DFT results

gas-phase ion-pair formation e⁻ + Hdmae → (CH3)2NCHCH2OH⁺ + H⁻ + e⁻, parent molecule: 2-dimethylaminoethanol; PBE0-D3(BJ)//ωB97X-D3(BJ) (remark: not checked against measurements); minimum energy thermochemically required for the reaction at 0 K 8.51 eV
dissociative attachment of an electron to an isolated Si(NiPr2) molecule yielding NiPr2⁻ and atomic Si; B2GP-PLYP-D3(BJ)//ωB97X-D3(BJ) (remark: not checked against measurements); minimum energy thermochemically required for the reaction at 0 K 3.15 eV
gas-phase dissociative electron attachment e⁻ + Al(nPr)Cl → AlCl + nPr⁻; PBE0-D3(BJ)//ωB97X-D3(BJ) (remark: not checked against measurements); minimum energy thermochemically required for the reaction at 0 K 1.56 eV
the gas-phase dissociative electron attachment e⁻ + GeCl3 → GeCl2⁻ + Cl; PBE0-D3(BJ)//ωB97X-D3(BJ) (remark: not checked against measurements); minimum energy thermochemically required for the reaction at 0 K 0.55 eV
dissociative electron capture by GaO yielding Ga⁻ + O in the gas phase; CCSD(T)//ωB97X-D3(BJ) (remark: not checked against measurements; an atom's spin-orbit lowering may be too small); minimum energy thermochemically required for the reaction at 0 K 3.88 eV
gas-phase ion-pair formation e⁻ + TiF2(NMe2) → TiF(NMe2)⁺ + F⁻ + e⁻; CCSD(T)//ωB97X-D3(BJ) (remark: not checked against measurements); minimum energy thermochemically required for the reaction at 0 K 9.89 eV
gas-phase dissociative ionization e⁻ + Rh(C5Me5)(cod) → Rh(cod)⁺ + C5Me5 + 2 e⁻, cod: 1,5-cyclooctadiene; B2GP-PLYP-D3(BJ)//ωB97X-D3(BJ) (remark: not checked against measurements); minimum energy thermochemically required for the reaction at 0 K 10.40 eV
electron-impact dissociative attachment of FeCl(CO)2 gas forming Fe(CO)2 and Cl⁻; CCSD(T)//ωB97X-D3(BJ) (remark: not checked against measurements; a ground state's spin is unsure; spin-contaminated); minimum energy thermochemically required for the reaction at 0 K 0.47 eV
gas-phase dissociative ionization e⁻ + GaH(NMe3) → GaH + NMe3⁺ + 2 e⁻; CCSD(T)//ωB97X-D3(BJ) (remark: not checked against measurements); minimum energy thermochemically required for the reaction at 0 K 8.44 eV
the gas-phase dissociative electron attachment e⁻ + Zr(iPr)(OMe)3 → Zr(OMe)3 + iPr⁻; B2GP-PLYP-D3(BJ)//ωB97X-D3(BJ) (remark: not checked against measurements); minimum energy thermochemically required for the reaction at 0 K 3.03 eV
dipolar dissociation (DD) channel e⁻ + SeO2Br → O⁻ + [SeOBr]⁺ + e⁻ (gas phase); r²SCAN-D4//ωB97X-D3(BJ) (remark: not checked against measurements); minimum energy thermochemically required for the reaction at 0 K 10.57 eV
the gas-phase ion-pair formation e⁻ + PtO2 → PtO⁺ + O⁻ + e⁻; CCSD(T)//ωB97X-D3(BJ) (remark: not checked against measurements; some of this molecule's thresholds have a large triples correction); minimum energy thermochemically required for the reaction at 0 K 13.73 eV
gas-phase electron-impact dissociative ionization InF2Cl + e⁻ → Cl⁺ + InF2 + 2e⁻; ωB97M-V//ωB97X-D3(BJ) (remark: not checked against measurements); minimum energy thermochemically required for the reaction at 0 K 16.60 eV
gas-phase dissociative electron attachment e⁻ + Al(CH2Ph)Cl2 → AlCl2 + CH2Ph⁻; ωB97M-V//ωB97X-D3(BJ) (remark: not checked against measurements); minimum energy thermochemically required for the reaction at 0 K 2.23 eV
gas-phase ion-pair formation e⁻ + Ga(iPr) → Ga⁺ + iPr⁻ + e⁻; CCSD(T)//ωB97X-D3(BJ) (remark: not checked against measurements); minimum energy thermochemically required for the reaction at 0 K 8.48 eV
the gas-phase dissociative electron attachment e⁻ + MoCp2(NH2)2 → MoCp2(NH2)⁻ + NH2; ωB97M-V//ωB97X-D3(BJ) (remark: not checked against measurements); minimum energy thermochemically required for the reaction at 0 K 1.45 eV
gas-phase electron–Si(O)HBr collision process yielding the SiHBr⁺ fragment ion, a neutral O atom and 2 free electrons; r²SCAN-D4//ωB97X-D3(BJ) (remark: not checked against measurements); minimum energy thermochemically required for the reaction at 0 K 14.93 eV
gas-phase dissociative electron attachment e⁻ + In(EtCp)Me2 → In(EtCp)Me⁻ (rearranged) + CH3; B2GP-PLYP-D3(BJ)//ωB97X-D3(BJ) (remark: not checked against measurements); minimum energy thermochemically required for the reaction at 0 K 0.65 eV
gas-phase ion-pair formation e⁻ + 4-MeOC6H4NH2 → C6H6N⁺ (SMILES Nc1cc[c]cc1) + OCH3⁻ + e⁻, parent molecule: 4-methoxyaniline; r²SCAN-D4//ωB97X-D3(BJ) (remark: not checked against measurements); minimum energy thermochemically required for the reaction at 0 K 10.05 eV
gas-phase electron–GeHF2 collision process yielding the GeHF⁺ fragment ion, a neutral F atom and 2 free electrons; CCSD(T)//ωB97X-D3(BJ) (remark: not checked against measurements); minimum energy thermochemically required for the reaction at 0 K 13.64 eV
dissociative ionization of gaseous Al(SH) to Al + SH⁺ + 2 e⁻ by electron impact; B2GP-PLYP-D3(BJ)//ωB97X-D3(BJ) (remark: not checked against measurements); minimum energy thermochemically required for the reaction at 0 K 14.15 eV
the gas-phase dissociative ionization e⁻ + MoCl3(OMe) → MoCl2(OMe)⁺ + Cl + 2 e⁻; PBE0-D3(BJ)//ωB97X-D3(BJ) (remark: not checked against measurements); minimum energy thermochemically required for the reaction at 0 K 11.37 eV
gas-phase electron-impact dissociative ionization SiHFClBr + e⁻ → Cl⁺ + SiHFBr + 2e⁻; B2GP-PLYP-D3(BJ)//ωB97X-D3(BJ) (remark: not checked against measurements); minimum energy thermochemically required for the reaction at 0 K 17.63 eV
gas-phase dissociative electron attachment e⁻ + BMe2(NH2) → BMe2 + NH2⁻; PBE0-D3(BJ)//ωB97X-D3(BJ) (remark: not checked against measurements); minimum energy thermochemically required for the reaction at 0 K 5.13 eV